First-principles data

[transition-state theory on rev-vdW-DF2//r2SCAN+rVV10] dried a-SiO2 with strained, exposed Si sites and 1.4 free OH/nm², bis(ethylcyclopentadienyl)ruthenium adsorbed on a full inhibitor layer of aniline (bound by aniline → C6H6N* + H*; 1.4 per nm²), less one molecule per cell,, 1.45 nm² cell (remark: not checked against measurements; crowded by its periodic images; one patch of a glass that a learned potential made; the slab has a lower form; with estimated vibrations): Arrhenius parameter Ea of molecular desorption at 250 °C = 0.89 eV, log10 of the molecular desorption rate constant in s⁻¹ at 150 °C = 7.6, log10 of the molecular desorption rate constant in s⁻¹ at 250 °C = 9.7, log10 of the molecular desorption rate constant in s⁻¹ at 350 °C = 11.0
[r2SCAN+rVV10] product state of Mo(cht)(CO)3 → Mo(cht)(CO)2* + CO on amorphous HfO2 with 6.7 OH per nm², H2 adsorbed, 1.19 nm² cell (remark: one patch of a glass that a learned potential made; the precursor's own reaction is doubtful; the reference surface relaxed to a lower form): dipole moment change per cell upon adsorption (positive end outward = positive) = -0.01 e Å, ΔE_ZPE of adsorption = 0.07 eV, entropy change upon adsorption within the harmonic approximation, T = 250 °C, p = 1 bar = -82 J/(mol K)
[RPBE//r2SCAN+rVV10] Ru(0001) (clean surface), reaction C2H5S* → C2H4 + SH* at a full inhibitor layer of diethyl sulfide (bound by Et2S → C2H5S* + C2H5*; 2.5 per nm²), 1.57 nm² cell (remark: r2SCAN+rVV10 missed its lab check on layers' densities and losses; the reference surface relaxed to a lower form): energy barrier = 1.30 eV, reaction energy ΔE, products in the adsorbed state = 1.09 eV, ΔE_rxn to the separated products = 0.78 eV, E_des of the gaseous product = -0.31 eV
[r2SCAN+rVV10] bare (100) face of TiN, reaction [C6H6N]* + SiH3(NSi2H6) → NSi2H6* + [C6H6N]SiH3 at a full inhibitor layer of aniline (bound by aniline → C6H6N* + ½ H2; 4.5 per nm²), 1.78 nm² cell (remark: other bonds change too): reacting Si-N distance at the transition state (shorter of two) = 1.96 angstrom, reacting Si-N distance at the transition state (longer of two) = 2.26 angstrom, d(N–Ti) of the reacting pair at the TS = 2.38 angstrom
[transition-state theory on r2SCAN+rVV10] bare Cu(111), reaction [C4H9S]* + Ru(acac)2(CO)2 → acac* + [C4H9S]Ru(acac)(CO)2 (Ru(acac)2(CO)2 = bis(acetylacetonato)dicarbonylruthenium) at a full inhibitor layer of butanethiol (bound by BuSH → C4H9S* + ½ H2; 6.1 per nm²), 1.48 nm² cell, gas at 10 Pa (remark: not checked against measurements; a structure isn't fully relaxed; a surface atom is drawn up, over an unknown barrier; an inhibitor lifts off the surface, over an unknown barrier; from a constrained structure, not a true saddle; the final products' energy is unknown; with estimated vibrations): log10(r_net / s⁻¹) per site at 150 °C, competing reactions neglected = -51.6, log10(r_net / s⁻¹) per site at 250 °C, competing reactions neglected = -42.2, log10(r_net / s⁻¹) per site at 350 °C, competing reactions neglected = -35.7
[transition-state theory on rev-vdW-DF2//r2SCAN+rVV10] W(110) (clean surface), reaction C6H9* + H2 → BuCCH + H* at a full inhibitor layer of 1-hexyne (bound by BuCCH → C6H9* + ½ H2; 5.4 per nm²), 1.48 nm² cell, gas at 10 Pa (remark: r2SCAN+rVV10 missed its lab check on layers' densities and losses): Arrhenius activation energy of the gaseous product's desorption step, 250 °C = 3.81 eV, log10 of the desorption rate constant of the gaseous product in s⁻¹ at 250 °C = -16.2